First-principles data

With r²SCANh, we obtain for LuHfSbO6 (space group P321) a mean atomic volume of 12.6 Å^3/atom.
Calculations on LaOSbSe$_{2}$ (space group P-42m, tetragonal) with DFT (r2SCAN) yield a net magnetization of 0.00 μ_B/atom.
Calculations on TbCuGe (space group P-6m2) with DFT (r2SCAN) yield a heat of formation of -0.73 eV per atom.
Calculations on iron(II,III) oxide (space group Imma, orthorhombic) (transition: Curie) with r²SCAN+U fit to orders yield a Curie temperature T$_{C}$ in the mean-field approximation (energy-mapping method) of 873 K.
Calculations on Nb3Bi2 (space group R-3m) with DFT (r2SCAN) yield a density ρ of 10.31 g/cm3, an energy of cohesion of 4.76 eV per atom and an electronic DOS g(E$_{F}$) of 0.81 per eV per atom.
Calculations on Sc2S3-type lutetium(III) selenide with hybrid DFT (HSE06) yield a theoretical band gap of 2.07 eV.
With HSEsol, we obtain for BaMg2Sb2 (space group P-3m1) a heat of formation of -0.93 eV per atom.
With DFT (r2SCAN), we obtain for CaLaCdPb (space group F-43m) a density ρ of 6.88 g/cm3, an energy above the convex hull of competing phases of 72 meV atom⁻¹, an energy of cohesion of 3.05 eV per atom and an electronic DOS g(E$_{F}$) of 0.85 per eV per atom.
With DFT-PBE, we obtain for Fe$_{5}$Rh$_{3}$ (space group Im-3m, cubic) a theoretical band gap of 0.00 eV.
With DFT (r2SCAN), we obtain for LaPdZn (space group P-62m, hexagonal) a heat of formation of -0.71 eV per atom.
With DFT (r2SCAN), we obtain for Li$_{3}$MnSb$_{2}$ (space group P4$_{2}$/nmc, tetragonal) a mean atomic volume of 20.9 Å^3/atom.
With r²SCAN+D4, we obtain for C$_{3}$Cl$_{6}$Nb$_{2}$Ti$_{4}$ (space group C2/m, monoclinic) a mean atomic volume of 16.1 Å^3/atom.
With r²SCAN+U+rVV10, we obtain for VIBr2 (space group P-1) a density ρ of 4.61 g/cm3 and an energy above the convex hull of competing phases of 19 meV atom⁻¹.
Calculations on lanthanum copper oxysulfide (space group P4/nmm, tetragonal) (temperature: 300, carriers: holes, doping: 19) with DFT (r2SCAN) yield a second-best-axis μ$_{p}$ at 300 K computed with AMSET of 13 cm²/(V s), a Fröhlich scattering fraction for holes in the impurity-free crystal at 300 K of 97 %, an inverse hole lifetime due to polar phonons in the impurity-free crystal at 300 K of 134.8 per ps, a hole drift mobility μ computed using AMSET at a carrier density of 10¹⁹ cm⁻³ and 300 K of 13 cm²/(V s), an electrical conductivity σ computed with AMSET for 10¹⁹ cm⁻³ hole doping at 300 K of 20 S/cm and a figure of merit zT at 300 K and optimal hole doping, using an assumed value of κ$_{l}$ of 0.37.
Calculations on Lu$_{2}$Ni$_{2}$Pb (space group P4/mbm, tetragonal) (nonmagnetic calculation) with DFT (r2SCAN) yield a density ρ of 11.76 g/cm3, an energy of cohesion of 4.63 eV per atom and an electronic DOS g(E$_{F}$) of 0.58 per eV per atom.
Calculations on Li3CaCd6 (space group P6/mmm) (no spin) with DFT (r2SCAN) yield a mean atomic volume of 21.9 Å^3/atom.
With DFT (r2SCAN), we obtain for LiBeBO3 (space group C2221) a theoretical band gap of 7.62 eV.
Calculations on Cr$_{2}$O$_{6}$V (space group Cm, monoclinic) with r²SCAN+U yield a mean atomic volume of 9.7 Å^3/atom.
Experimentally, Be2B (Fm-3m) has a density of 1.9 g/cm³ (X-ray density). Calculations on diberyllium boride (space group P-62m, hexagonal) with DFT-PBE yield a density ρ of 2.22 g/cm3, an energy above the convex hull of competing phases of 173 meV atom⁻¹, an energy of cohesion of 4.41 eV per atom and an electronic DOS g(E$_{F}$) of 0.12 per eV per atom.
Calculations on CaCuGe (space group P6$_{3}$/mmc, hexagonal) (nonmagnetic calculation) with DFT (r2SCAN) yield a theoretical band gap of 0.00 eV.
Calculations on Cu$_{2}$F$_{6}$Li (space group C2, monoclinic) with DFT (r2SCAN) yield a heat of formation of -2.08 eV per atom.
With DFT (r2SCAN), we obtain for AsEuLi (space group P6$_{3}$/mmc, hexagonal) an incompressibility of 44 GPa.
Calculations on BaNbO$_{6}$ScSr (space group R3, rhombohedral) with hybrid DFT (HSE06) yield a theoretical band gap of 4.45 eV.
Calculations on L12 ZrPt3 (space group Pm-3m) with DFT-PBE yield a density ρ of 16.95 g/cm3, an energy above the convex hull of competing phases of 12 meV atom⁻¹, an energy of cohesion of 6.74 eV per atom and an electronic DOS g(E$_{F}$) of 0.12 per eV per atom.